At the r2SCAN meta-GGA level, an In atom (bonded to 6 O at 2.07 to 2.38 Å) in amorphous InGaZnO4 (defect-free, quenched sample 8) (remark: such values missed their lab check, which had only other elements; a learned potential made the glass) shows a ¹¹⁵In NQCC (C_Q) of -248 MHz and an electric field gradient asymmetry parameter of 0.59.